formula; case; method; remark; energy per atom relative to the bulk metal [eV]; average binding energy per atom of the supported cluster, free-atom reference (positive = bound) [eV]
Mo_n cluster (n = 2) on Si(100)-(2×1) precovered with one NH2 + H pair per dimer, all NH2 on a single side of the dimer row; putative global minimum, including any reaction with the surface; r2SCAN+rVV10; "this method missed its lab check; may include a change of the surface itself; an atom lies within the surface; it reacts with the surface, and a lower structure may well be missing"; 2.30; 3.69